First-principles data

compound  space group  system  functional  remark  result
Al4CuNi2Pt  P4mm  zinc-for-aluminum substitution (next to 6 Al and 8 Ni), 1 out of 16  r2SCAN+SOC  -  density of states N(E) averaged over approximately E_F ± 0.4 eV 0.347 states/eV per atom
BaCuGa2  Cmcm  -  DFT-PBEsol  -  density of states N(E) averaged over approximately E_F ± 0.4 eV 0.452 states/eV per atom; G_VRH 27.21 GPa; aggregate Young's modulus Y (VRH) 69.69 GPa; ν_H 0.281; isotropic aggregate V_P 3.731 km s⁻¹; aggregate shear-wave velocity V_S 2.061 km s⁻¹
Y4SiAs2Se  I-4m2  -  DFT-r2SCAN  -  density of states N(E) averaged over approximately E_F ± 0.4 eV 0.150 states/eV per atom
Fe3Ir13  Amm2  neutral iridium monovacancy (site 2 of 7), 32 atoms/cell  DFT-HSE06  -  density of states N(E) averaged over approximately E_F ± 0.4 eV 0.614 states/eV per atom; spin polarization near E_F 2.14 %; maximum site-projected spin moment 3.634 μ_B
FeH3Na  P6_3/mmc  lithium-for-iron substitution, 1 out of 6  MS-B86bl  -  density of states N(E) averaged over approximately E_F ± 0.4 eV 0.218 states/eV per atom; spin polarization near E_F -99.80 %; net μ_spin per cell 9 μ_B; maximum site-projected spin moment 3.278 μ_B
BaO12W4  Im-3m  phosphorus-for-oxygen substitution, 1 out of 24  HSE03  -  density of states N(E) averaged over approximately E_F ± 0.4 eV 0.154 states/eV per atom
CGaTi3  Cmmm  neutral titanium monovacancy (site 3 of 3), 30 atoms/cell  DFT-r2SCAN  -  density of states N(E) averaged over approximately E_F ± 0.4 eV 0.649 states/eV per atom
LuRhSn  P31m  neutral rhodium-on-tin antisite, 27 atoms/cell  DFT-r2SCAN  -  density of states N(E) averaged over approximately E_F ± 0.4 eV 0.534 states/eV per atom
2Ha-tantalum(IV) selenide  -  antimony-for-selenium substitution, 2.78% Sb-doped  rVV10  doubtful: the cells may differ in a second way, such as a distortion that only some of them made, so their differences needn't come from the stated change  density of states N(E) averaged over approximately E_F ± 0.4 eV 0.656 states/eV per atom
Au3Cu5Sn8  P3m1  -  BEEF-vdW  -  density of states N(E) averaged over approximately E_F ± 0.4 eV 0.352 states/eV per atom
PPt3Sr4  Pmm2  -  DFT-HSE06  -  density of states N(E) averaged over approximately E_F ± 0.4 eV 0.237 states/eV per atom
Fe4CoGe2  R-3m  neutral Ge-on-Fe antisite (next to 1 Co, 9 Fe and 4 Ge), 28-atom cell  DFT-PBEsol  -  density of states N(E) averaged over approximately E_F ± 0.4 eV 0.667 states/eV per atom; spin polarization near E_F -1.08 %; net μ_spin per cell 30.78 μ_B; maximum site-projected spin moment 2.369 μ_B
InTe (indium(II) telluride)  Fm-3m  iron-for-indium substitution, 1 out of 16  DFT-PBEsol  -  density of states N(E) averaged over approximately E_F ± 0.4 eV 0.457 states/eV per atom; spin polarization near E_F -9.92 %; net μ_spin per cell 2.403 μ_B; maximum site-projected spin moment 2.661 μ_B
RuSb3Zr5  P6_3/mcm  silicon-for-antimony substitution, 1 out of 12  DFT-HSE06  -  density of states N(E) averaged over approximately E_F ± 0.4 eV 0.510 states/eV per atom
Mn5Si3-type Si3Y5  -  titanium-for-yttrium substitution (15-fold site), 1 out of 20  vdW-DF-cx  -  density of states N(E) averaged over approximately E_F ± 0.4 eV 0.690 states/eV per atom
AuCu8Ni2  C2/m  -  DFT-r2SCAN  -  density of states N(E) averaged over approximately E_F ± 0.4 eV 0.489 states/eV per atom